Computed values

F_O defect in a-In-Ga-Zn-O with a cation ratio of In:Ga:Zn = 1:4:1, O site originally coordinated by two Ga at 1.81 and 1.87 Å and one Zn at 1.94 Å / HSE06 hybrid DFT (remark: a learned potential made the glass; not checked against measurements; one site in one model) / transition level below conduction band (+1/-1): -0.52 eV
bare Ru(0001), reaction CF3COOH → O2CCF3* + H*, 1.01 nm² cell, gas at 10 Pa / transition-state theory on optB88-vdW//r²SCAN+rVV10 (remark: r2SCAN+rVV10 missed its lab check on sticking probabilities; assumes that the H is carried off) / log10 of the net rate per site in s⁻¹, ignoring competing reactions (150 °C): 4.4 / log10 of the net rate per site in s⁻¹, ignoring competing reactions (250 °C): 4.3 / log10 of the net rate per site in s⁻¹, ignoring competing reactions (350 °C): 4.3 / log10 of the net rate per site in s⁻¹, ignoring competing reactions (450 °C): 4.2
indium-doped wurtzite AlN (33.3% of cation sites), (0001) epitaxial film, 0% biaxial strain, alloy modeled by one Al32In16N48 SQS / r²SCAN+rVV10 (remark: not checked against measurements) / static permittivity perpendicular to c (at fixed strain): 9.09 / static permittivity along c (at fixed strain): 10.43
monoclinic zirconium dioxide (P2_1/c, No. 14), Ge interstitial, at the energy minimum of the migration path / HSE06 hybrid DFT (remark: a rival form or path lies close; not checked against measurements) / relaxation volume (charge +4, Fermi level at the valence band top): 13.0 Å³ / relaxation volume (charge +4, Fermi level at the conduction band bottom): 10.7 Å³
ordered Hf0.5Zr0.5O2 (Pc, No. 7), Fe incorporated on the Hf sublattice, polar orthorhombic phase, Hf and Zr in alternate (001) planes, charge 0, spin 3, about C1 symmetry, nucleus: Zr with 7 O at 2.02 to 2.29 Å, 3.69 Å from the atom with the most spin / DD-PBE0 on HSE06 geometries (remark: hardly checked against measurements for such a metal; a lower, rearranged state exists; the isotropic part lacks core polarization) / axial ⁹¹Zr hyperfine coupling b (A∥ = a + 2b): -0.28 MHz
β-Si3N4(0001) with 6.0 NH2 and 6.0 NH per nm², band of the twist of CH2 bonded to two C (one mode per cell) at the reacting site after the step N-H* + Si(nPr)Cl3 → N-Si(nPr)Cl2* + HCl, 1.5 nm² cell / rev-vdW-DF2 (remark: not checked against measurements; the product may have lower forms) / infrared intensity (per cell, field normal to the surface): 3.1 km/mol
monoclinic (P21/c) ZrO2 with Y on 12.5% of the cation sites, Ge on 6.25% of the cation sites and compensating vacancies on 3.12% of the O sites, stress-free, one quasi-random Zr26Y4Ge2O62 cell / r²SCAN+rVV10 / effective coordination number of O: 3.2 / mean bond length of O: 2.118 Å
4H-silicon carbide, complex of Ga incorporated on the Si sublattice and interstitial C, 4H polytype, charge -1, Cs symmetry, local vibrational mode: the highest of 2, mainly a stretch of C-C / HSE06 at r²SCAN's lattice / harmonic wavenumber: 1607 cm-1
hexagonal wurtzite ZnO(0001) slab between the N-terminated (111) surfaces of two TaN electrodes shorted together, 8 cation monolayers, single-domain state, abrupt contacts to rs-TaN strained onto the film / PBEsol on r²SCAN+rVV10 geometries (remark: the same calculation in r2SCAN+rVV10 missed its lab check; an electrode reconstructed; sensitive to the k-mesh; carriers spilled into the film in r2SCAN+rVV10, so barriers and fields reflect a pinned band edge, not the interface; includes any change in the interface's bonding) / change in the electron barrier on polarization switching (pointing away from the electrode minus toward it): -0.58 eV
amorphous AlF3, reaction Al* + F* + SiI4(g) → AlI* + SiFI3(g) at a top Al atom (originally bonded to 5 F), 1.39 nm² cell / ωB97M-V//r²SCAN+rVV10 (remark: not checked against measurements; one site of one small amorphous model) / reaction energy of the ligand's uptake: -0.11 eV
amorphous SiBCN with 8 at.% H (Si28B24N54C8H10 model), reaction Si-C + H2 → Si-H + H-C of one molecule with one Si-C bond, at one 1.77 Å bond picked for a low transition state and for a low product, with the attacked Si bonded to 2 N and 1 C, and the leaving C to 1 B and 2 Si at angles of 110° and 117° to the bond / r²SCAN+rVV10 (remark: the glass is a bond-switching model; other bonds change too; this glass's gap and easiest reactions may be those of defects; the attacked bond doesn't fully break) / zero-point correction to the transition-state energy (relative to the free gas and the empty glass): 0.12 eV / zero-point correction to the reaction energy (from the free gas and the empty glass): 0.26 eV
an adlayer of CH on Si-terminated IrSi(011) (axes b < a < c), 1.57 nm² cell / r²SCAN+rVV10//rev-vdW-DF2 (remark: not checked against measurements) / mean formation energy per adsorbate (0.6 per nm², against CH4(g) and H2(g)): 1.93 eV
monoclinic hafnia (P2_1/c, No. 14), Li incorporated on the Hf sublattice, spin state with total moment 0 μB for defect charge -1 and 1 μB for defect charge -2, metastable form of the defect at charge -2 / DD-r²SCAN (remark: one charge is never the lowest (negative U)) / transition level above valence band (-1/-2): 2.26 eV / transition level below conduction band (-1/-2): 4.32 eV
clean (110) surface of AlAs, reaction Te (adatom) + As (top layer) → Te (top layer) + As (adatom) (an adatom's exchange into the top layer), 1.36 nm² slab cell / RPBE//r²SCAN+rVV10 (remark: not checked against measurements; a spin crossing wasn't calculated; its electronic state is in doubt) / activation barrier: 1.15 eV / reverse barrier: 1.13 eV
gas-phase ion-pair formation e⁻ + SeH(NHMe) → SeH⁻ + NHMe⁺ (rearranged) + e⁻ / B2GP-PLYP-D3(BJ)//ωB97X-D3(BJ) (remark: not checked against measurements) / thermochemical threshold energy at 0 K: 6.04 eV
surface reaction AlH(N(CH3)3)(ads) → Al(N(CH3)3)(ads) + H(ads) on Mo(110) / rev-vdW-DF2 (remark: this method missed its lab check) / activation barrier from the adsorbed reactant: 0.04 eV
amorphous In-Ga-Zn oxide (In:Ga:Zn = 1:3:6), O atom (bonded to 1 In and 3 Zn; 3.43 Å from the defect) at interstitial H (charge -1; as a hydroxyl; nearest metals Zn at 2.4 Å, Ga at 2.4 Å, Zn at 2.6 Å, Ga at 2.9 Å and Zn at 3.2 Å) / r2SCAN meta-GGA (remark: such values missed their lab check; a learned potential made the glass; it may ionize in a larger cell; metals trap two of the electrons, and in HSE06 such forms are almost never as stable as charge +1) / quadrupole coupling C_Q of ¹⁷O: 1.96 MHz / field-gradient asymmetry η: 0.40
hcp Co (P63/mmc), Cd on Co's site / DFT (PBEsol) (remark: the same calculation in RPBE missed its lab check) / lowest principal value of the elastic dipole (positive if it expands the crystal): 11.7 eV / middle principal value of the elastic dipole (positive if it expands the crystal): 11.7 eV / highest principal value of the elastic dipole (positive if it expands the crystal): 12.2 eV
anatase TiO2 with 2 Hf for Ti in 8 formula units, one quasi-random cell, stress-free / r²SCAN+rVV10 (remark: this method missed its lab check; these methods wrongly put other TiO2 phases below rutile) / energy relative to the rutile phase: -2.6 meV per formula unit
a shorted capacitor of wurtzite AlN (0001) between Pt(111) electrodes, 16 cation planes thick, fcc Pt strained to fit the film, abrupt single-domain model, planes counted from the interface that the polarization points away from / r²SCAN+rVV10 (remark: not checked against measurements; an electrode reconstructed) / out-of-plane polar cation-anion offset in cation plane 13: 0.59 Å / out-of-plane polar cation-anion offset in cation plane 14: 0.59 Å / out-of-plane polar cation-anion offset in cation plane 15: 0.59 Å / out-of-plane polar cation-anion offset in cation plane 16: 0.63 Å
dissociation of gaseous TaCl2(OH) into TaCl2 and OH / ωB97M-V//ωB97X-D3(BJ) (remark: not checked against measurements; a ground state's spin is unsure; spin-contaminated) / bond dissociation energy at 0 K: 5.56 eV
lutetium monosilicide (Cmcm, No. 63), interstitial Lu / PBEsol + defect scattering theory (remark: not checked against measurements) / residual resistivity in the dilute limit (averaged over directions): 36.2 μΩ cm per at.%
clean (110) facet of W, (diethylamino)trimethylsilane adsorbed, lateral cell area: 1.13 nm² / transition-state theory on rev-vdW-DF2//r²SCAN+rVV10 (remark: this method missed its lab check on desorption) / Arrhenius activation energy of molecular desorption (250 °C): 0.88 eV / log10 of the rate constant of molecular desorption in s⁻¹ (150 °C): 8.5 / log10 of the rate constant of molecular desorption in s⁻¹ (250 °C): 10.5 / log10 of the rate constant of molecular desorption in s⁻¹ (350 °C): 11.9 / log10 of the rate constant of molecular desorption in s⁻¹ (450 °C): 12.8
Sigma-5 (310)[001] symmetric tilt grain boundary in face-centred cubic Cu / r2SCAN meta-GGA (remark: not checked against measurements) / work of separation: 2.82 J/m²
GaAs (F-43m) with Be on 3.12% of the Ga sites (6.9×10²⁰ cm⁻³), periodic array of neutral dopants, at the undoped r2SCAN lattice, no spin-orbit coupling / HSE06 on r²SCAN geometries (remark: this method missed its lab check) / calculated change in the band gap (undoped host with as many holes in jellium): -0.017 eV / rise of the absorption edge (undoped host with as many holes in jellium): 0.424 eV / optical effective mass (undoped host with as many holes in jellium): 0.401 m_e / unscreened plasma energy (undoped host with as many holes in jellium): 1.54 eV
unimolecular decomposition of BHBr2(g) to BHBr(g) and Br(g) / ωB97M-V//ωB97X-D3(BJ) (remark: not checked against measurements) / bond dissociation energy at 0 K: 4.40 eV
amorphous MoO3, OH coverage 4.1 nm⁻² (native MoOx model), reaction [C6H6N]* + Hf(NMe2)4 → NMe2* + [C6H6N]Hf(NMe2)3 (Hf(NMe2)4 = tetrakis(dimethylamido)hafnium) at a full inhibitor layer of aniline (bound by aniline + OH* → C6H6N* + H2O; 2.7 per nm²), lateral cell area: 1.46 nm² / HSE06-D3(BJ)//r²SCAN+rVV10 (remark: not checked against measurements; one patch of a glass that a learned potential made) / reaction energy (from the separated reactants to the separated products): 0.51 eV
gaseous Mo(NH2)3, name: triamidomolybdenum / ωB97X-D3(BJ) / zero-point energy: 2.026 eV
In-Ga-Zn oxide (amorphous, 2:1:1 metal atomic ratio), O atom (bonded to 2 In and 2 Ga; 3.92 Å from the defect) at an O vacancy holding one H (charge -1; as H on metal; the missing O was bonded to 3 In and 1 Zn; nearest metals Ga at 1.6 Å, In at 1.7 Å, In at 2.4 Å, Zn at 3.0 Å and In at 3.6 Å) / LAK on r²SCAN geometries (remark: such values missed their lab check; a learned potential made the glass; metals trap two of the electrons, and in HSE06 such forms are almost never as stable as charge +1) / quadrupole coupling C_Q of ¹⁷O: -2.57 MHz
isolated neutral Ba–Lu diatomic system, ΔE = E_pair − ΣE_atom, lowest electronic state identified / scalar-relativistic LDA (remark: not checked against measurements) / interaction energy (1.5 Å apart): 39.25 eV / interaction energy (1.6 Å apart): 26.77 eV / interaction energy (1.8 Å apart): 12.25 eV / interaction energy (2 Å apart): 5.440 eV / interaction energy (2.2 Å apart): 2.081 eV / interaction energy (2.4 Å apart): 0.393 eV
elementary step CH3CCCCH3* → CH3CC* + CH3C* on NiAl(110) with mixed Al/Ni termination / rev-vdW-DF2 (remark: not checked against measurements) / reaction energy (each species adsorbed separately): 0.30 eV
unimolecular decomposition of IrOI(g) to IrI(g) and O(g) / CCSD(T)//ωB97X-D3(BJ) (remark: not checked against measurements; some of this molecule's thresholds have a large triples correction; a ground state's spin is unsure) / bond dissociation energy at 0 K: 5.05 eV